crystal, space group, theory, remark, result
radium silver selenide RaAg₆Se₄, I4/mmm, DFT-r2SCAN, -, "real part of the relative permittivity at 633 nm 10; optical dielectric constant (imaginary part, 633 nm) 5.7"
HfCo4Ga3, P4/mmm, DFT-r2SCAN, "metallic, and in good metals electrons carry most of the heat", K/G 1.79; longitudinal elastic wave velocity (vl) 5.37 km s⁻¹; transverse sound velocity 3.04 km s⁻¹; mean sound speed 3.38 km s⁻¹; Debye temperature (ΘD) 431 K; κ_min 1.2 W/mK